First-principles data

When hexagonal Au2 Pb3 [P6_3/mmc, #194] (+0.5% biaxial strain in the (0001) plane) is calculated with LDA, the density of states within about 0.2 eV of the Fermi level is 0.501 states/eV per atom. We ran HSE06 on FeIr2Ga3 [P4/mmm] (on the lattice of FeCo2Ga3) and found that its density of states within about 0.2 eV of the Fermi level is 0.145 states/eV per atom, its shear modulus (Hill average) is 162.0 GPa, its Young's modulus (Hill average) is 423.6 GPa, its elastic constant C11 is 577.8 GPa, its elastic constant C12 is 255.1 GPa and its elastic constant C13 is 265.7 GPa. When LaFe2Zn2C [P4/mmm] is calculated with r²SCAN+SOC, the density of states within about 0.2 eV of the Fermi level is 0.605 states/eV per atom, the largest spin moment on one atom is 2.520 μB and the largest orbital moment on one atom, in size is 0.083 μB. We ran WC on tetragonal Al1 Ni8 [I4/mmm, #139] and found that its density of states within about 0.2 eV of the Fermi level is 1.327 states/eV per atom, its spin polarisation near the Fermi level is -55.02 % and its largest spin moment on one atom is 0.421 μB. We ran r2SCAN on trigonal Au1 Cu2 Te6 [P-31m, #162] and found that its density of states within about 0.2 eV of the Fermi level is 0.490 states/eV per atom. We ran r²SCAN+SOC on orthorhombic Hf4 Mo1 Ti1 [Amm2, #38] and found that its density of states within about 0.2 eV of the Fermi level is 1.050 states/eV per atom. When TiSi3VC5 [P3m1] is calculated with LAK, the density of states within about 0.2 eV of the Fermi level is 0.292 states/eV per atom. When CrZn [P4/mmm] is calculated with vdW-DF-cx (remark: not the ground state; doubtful), the density of states within about 0.2 eV of the Fermi level is 0.734 states/eV per atom and the mean Fermi velocity is 3.486 10⁵ m/s. We ran LDA (VWN) on tetragonal ordered Nb0.75Ta0.25Ti [P4/mmm, #123] (on the lattice of Nb3TaMo4) and found that its density of states within about 0.2 eV of the Fermi level is 1.867 states/eV per atom. When Nb2MoSe4Te2 [P3m1] (-1% uniaxial strain along [1-100]) is calculated with OFR2, the density of states within about 0.2 eV of the Fermi level is 0.790 states/eV per atom. We ran r²SCAN+D3(BJ) on monoclinic S1 Se3 Te2 Ti1 Zr2 [Cm, #8] and found that its density of states within about 0.2 eV of the Fermi level is 0.201 states/eV per atom. We ran MS-B86bl on cubic Al4 Co3 Rh1 [Im-3m, #229] and found that its density of states within about 0.2 eV of the Fermi level is 0.384 states/eV per atom. We ran PBEsol on Hf3Zr2N4 [C2/m] (+1.2% biaxial strain in the (001) plane) and found that its density of states within about 0.2 eV of the Fermi level is 0.402 states/eV per atom, its energy relative to the unstrained cell is 4.887 meV/atom and its mean in-plane stress, positive in tension is 5.033 GPa. We ran LDA on Hf2C3 [Cmcm] and found that its density of states within about 0.2 eV of the Fermi level is 0.151 states/eV per atom. When tetragonal Al1 Cd4 Hf5 [P4/mmm, #123] is calculated with mBEEF, the density of states within about 0.2 eV of the Fermi level is 0.855 states/eV per atom. When tetragonal Al5 Cu2 Ta1 [I4/mmm, #139] is calculated with PBEsol, the density of states within about 0.2 eV of the Fermi level is 0.380 states/eV per atom, the shear modulus (Hill average) is 55.63 GPa, the Young's modulus (Hill average) is 145.9 GPa, the elastic constant C11 is 205.6 GPa, the elastic constant C12 is 78.28 GPa and the elastic constant C13 is 117.7 GPa. We ran OFR2 on monoclinic Mo1 Pt1 S6 V1 [Cm, #8] and found that its density of states within about 0.2 eV of the Fermi level is 0.355 states/eV per atom. We ran LDA on LiMnAu2 [Fm-3m] and found that its density of states within about 0.2 eV of the Fermi level is 0.492 states/eV per atom, its mean Fermi velocity is 6.879 10⁵ m/s, its spin polarisation near the Fermi level is -33.94 % and its largest spin moment on one atom is 3.696 μB. When VFe2Al [Fm-3m] (+1% biaxial strain in the (001) plane) is calculated with AM05, the density of states within about 0.2 eV of the Fermi level is 0.122 states/eV per atom. We ran LDA on tetragonal Cl2 Cu1 O2 Pb2 [I4/mmm, #139] and found that its density of states within about 0.2 eV of the Fermi level is 0.168 states/eV per atom. When tetragonal Cr1 Ir6 V1 [P4/mmm, #123] is calculated with PBEsol, the density of states within about 0.2 eV of the Fermi level is 0.726 states/eV per atom, the spin polarisation near the Fermi level is 36.59 % and the largest spin moment on one atom is 1.533 μB. When monoclinic Ba1 Hg1 In1 [C2/m, #12] is calculated with r2SCAN, the density of states within about 0.2 eV of the Fermi level is 0.551 states/eV per atom. We ran MVS on L12 FePt3 [Pm-3m] (at 2.5 GPa) (remark: not the ground state) and found that its density of states within about 0.2 eV of the Fermi level is 0.591 states/eV per atom, its mean Fermi velocity is 4.580 10⁵ m/s, its spin polarisation near the Fermi level is -54.78 % and its largest spin moment on one atom is 3.505 μB. As measured, FePt3 (Pm-3m) at ambient pressure has an ordered moment of 3.3 μB (for Fe). We ran TM on orthorhombic Ag1 Ni2 Sn1 [Ama2, #40] (at 6 GPa) and found that its density of states within about 0.2 eV of the Fermi level is 0.609 states/eV per atom. When rhombohedral Br6 Ca1 Cu1 [R-3, #148] is calculated with vdW-DF-C09, the density of states within about 0.2 eV of the Fermi level is 1.191 states/eV per atom. We ran r²SCAN+rVV10 on tetragonal Nb5 S2 [I4/mmm, #139] (remark: doubtful) and found that its density of states within about 0.2 eV of the Fermi level is 0.625 states/eV per atom. We ran r²SCAN-L on tetragonal Al1 Ge1 Pt5 [P4/mmm, #123] and found that its density of states within about 0.2 eV of the Fermi level is 0.470 states/eV per atom. We ran AM05 on NiAs-type IrSn (+1.5% biaxial strain in the (11-20) plane, other dimensions held) and found that its density of states within about 0.2 eV of the Fermi level is 0.408 states/eV per atom and its mean Fermi velocity is 7.501 10⁵ m/s. When tetragonal Co5 Si3 U1 [P4/mmm, #123] is calculated with r2SCAN, the density of states within about 0.2 eV of the Fermi level is 0.645 states/eV per atom, the spin polarisation near the Fermi level is 47.85 % and the largest spin moment on one atom is 1.889 μB. We ran LDA on monoclinic Se5 Ta3 Te1 [Cm, #8] (remark: doubtful) and found that its density of states within about 0.2 eV of the Fermi level is 0.411 states/eV per atom. We ran r²SCAN+rVV10 on tetragonal B1 Fe1 Y1 [P4/nmm, #129] (+1% biaxial strain in the (001) plane) (remark: doubtful: it relaxed to a cell whose proportions differ from the given one's by over 8%) and found that its density of states within about 0.2 eV of the Fermi level is 0.599 states/eV per atom, its spin polarisation near the Fermi level is -27.94 %, its largest spin moment on one atom is 1.791 μB, its energy relative to the unstrained cell is 1.739 meV/atom and its mean in-plane stress, positive in tension is 1.957 GPa. We ran PBEsol on TaWV2C4 [C2/m] (on the lattice of ZrWV2C4) (remark: doubtful: the average over energy may be far from the value at the Fermi level itself, and can even change the other way) and found that its density of states within about 0.2 eV of the Fermi level is 0.449 states/eV per atom.